Computed values

protonolysis reaction Al(C2H5)3(g) + HI(g) → Al(C2H5)2I(g) + C2H6(g) by ωB97X-D3(BJ) → r(Al–I) for the bond formed in the first product 2.47 Å, Mayer bond order (MBO) of the newly formed Al–I bond in the first product 1.15, q_Al (Hirshfeld, product 1) 0.51 e, H-C bond length in the second product (bond formed by the reaction) 1.10 Å, H-C Mayer BO (bond formed, product 2) 0.98
gaseous AlI2, name: aluminium diiodide by ωB97X-D3(BJ) → Al(center)–I(ligand) distance 2.462 Å, bond angle ∠(I–Al–I) 118 degrees
an intermediate of the gas-phase ligand exchange HfI4 + AlCl3 → HfClI3 + AlCl2I, singlet, with both the old and the new bonds by ωB97X-D3(BJ) → Al–I separation for the bond created by the reaction 2.51 Å, bond order (Mayer) of the Al–I bond formed on going from reactants to products 0.87
pre-reaction complex of the gas-phase ligand exchange MoO2I2 + Al(CH3)2Cl → MoO2ClI + Al(CH3)2I, calculated as a singlet by ωB97X-D3(BJ) → Al–I separation for the bond created by the reaction 4.47 Å, bond order (Mayer) of the Al–I bond formed on going from reactants to products 0.00
the reactant complex of the gas-phase ligand exchange TaI5 + AlH(CH3)2 → TaHI4 + Al(CH3)2I, singlet by ωB97X-D3(BJ) → Al–I separation for the bond created by the reaction 2.85 Å, bond order (Mayer) of the Al–I bond formed on going from reactants to products 0.34
intermediate in the gas-phase exchange of ligands between HfI4 and AlH(CH3)2 to give HfHI3 and Al(CH3)2I, on the singlet surface, new bonds made with the old ones still present by ωB97X-D3(BJ) → Al–I separation for the bond created by the reaction 2.67 Å, bond order (Mayer) of the Al–I bond formed on going from reactants to products 0.50
the product complex of the gas-phase ligand exchange TaI5 + Al(CH3)3 → Ta(CH3)I4 + Al(CH3)2I, singlet by ωB97X-D3(BJ) → Al–I separation for the bond created by the reaction 2.64 Å, bond order (Mayer) of the Al–I bond formed on going from reactants to products 0.59
post-reaction complex for the gas-phase ligand metathesis MoI4 + AlH(CH3)2 → MoHI3 + Al(CH3)2I, multiplicity = 3 by ωB97X-D3(BJ) → Al–I separation for the bond created by the reaction 2.61 Å, bond order (Mayer) of the Al–I bond formed on going from reactants to products 0.63
intermediate in the gas-phase exchange of ligands between NbI5 and AlCl3 to give NbClI4 and AlCl2I, on the singlet surface, new bonds made with the old ones still present by ωB97X-D3(BJ) → Al–I separation for the bond created by the reaction 2.57 Å, bond order (Mayer) of the Al–I bond formed on going from reactants to products 0.72
TaI5 + AlH3 → TaHI4 + AlH2I ligand-exchange transition state in the gas phase, step 2 of the 2-step singlet mechanism by ωB97X-D3(BJ) → Al–I separation for the bond created by the reaction 2.58 Å, bond order (Mayer) of the Al–I bond formed on going from reactants to products 0.71
the gas-phase protolysis AlH(CH3)2 + HI → AlH(CH3)I + CH4 by ωB97X-D3(BJ) → r(Al–I) for the bond formed in the first product 2.46 Å, Mayer bond order (MBO) of the newly formed Al–I bond in the first product 1.16, q_Al (Hirshfeld, product 1) 0.49 e, H-C bond length in the second product (bond formed by the reaction) 1.10 Å, H-C Mayer BO (bond formed, product 2) 1.00
the transition state of the gas-phase ligand exchange TiI4 + Al(CH3)3 → Ti(CH3)I3 + Al(CH3)2I, singlet path, step 1 of 2 by ωB97X-D3(BJ) → Al–I separation for the bond created by the reaction 2.80 Å, bond order (Mayer) of the Al–I bond formed on going from reactants to products 0.29